Calculated properties

Crystal; Symmetry; System; Method; Near-Fermi-level density of states (DOS, window half-width ≈ 0.2 eV) [states/eV per atom]; Spin polarization P close to the Fermi level [%]; Largest single-site spin moment (m_max) [μB]
CdMnTe₂ (112̄0); P3̄m1; 6.2 Å slab; DFT (PBEsol); 0.430; 15.25; 4.119